Calculated properties

crystal; symmetry; system; method; remark; result
AlZr₄CN₄; Imm2; at the lattice parameters of Zr₄CrCN₄; N12; -; density of electronic states g(E) within roughly 0.2 eV on either side of the Fermi level 0.238 states/eV per atom
GaAlPd₂Mg₆; Pmm2; uniaxially strained by -0.5% along [010]; HSE12s; doubtful; energy relative to the unstrained structure 0.187 meV/atom